AM05 run on MgSiAs2 [Pna21] finished: m_e* = 0.38 m0